* solid Sc(C5Me5)(C4H14NSi2)2 (C4H14NSi2 has SMILES C[SiH](C)[N-][SiH](C)C), molecular crystal, space group P-1, 2 formula units per primitive cell, an ordered model of a disordered crystal: rev-vdW-DF2 mean Sc–N bond distance 2.085 angstrom, mean Sc–C bond distance 2.472 angstrom, intermolecular d_min(C···H) 2.71 angstrom, intermolecular d_min(Si···H) 3.14 angstrom, nearest H–H distance between neighbouring molecules 2.20 angstrom